compound & case & functional & remark & E_vac − E_CBM [eV] \\
\hline
AlN (aluminum nitride) & freestanding sheet & PBEsol & - & 2.44 \\
As2Bi2S3SeTe2 & freestanding sheet, fixed Bi2Sb2SeS3Te2 cell & PBE & doubtful & 5.09 \\
Br6GdLu & freestanding sheet & HSE06 & - & 2.97 \\
BiSbSeTe2 & freestanding sheet & PBE & - & 4.57 \\
GeS (germanium monosulfide) & freestanding sheet, both in-plane lattice constants changed by +1% & PBEsol & - & 3.32 \\
HfS4Sn & freestanding sheet, fixed TiSnS4 cell & AM05 & - & 6.13 \\
Ga3SSe2 & freestanding sheet & r2SCAN & doubtful & 3.51 \\
WTe2 (tungsten ditelluride) & freestanding sheet, both in-plane lattice constants changed by +2% & r2SCAN & - & 4.03 \\
MgI2 (magnesium iodide) & freestanding sheet, uniaxial strain ε_yy = -1.6%, y in-plane and ⊥ shortest lattice vector & vdW-DF-cx & - & 2.53 \\
BiSbTe4Zn & freestanding sheet & PBEsol & - & 4.42 \\
Bi2S3 & sheet & PBE+D3 & - & 5.38 \\
ZrS2 (zirconium disulfide) & freestanding sheet, +1.5% uniaxial strain along the shortest lattice vector & LDA & - & 5.57 \\
GaSe (gallium selenide) & freestanding sheet, uniaxial Δa/a_0 = +1.5% at fixed transverse dimensions, with a the shortest lattice vector & HSE06@PBE & - & 3.61 \\
GeSe (germanium selenide) & freestanding sheet, both in-plane lattice constants changed by +3% & PBE & - & 3.85 \\
SnSe2 (tin diselenide) & freestanding sheet, both in-plane lattice constants changed by +1.2% & HSE06@PBE & - & 5.17 \\
HfO3TeZr & freestanding sheet & PBEsol & doubtful & 4.13 \\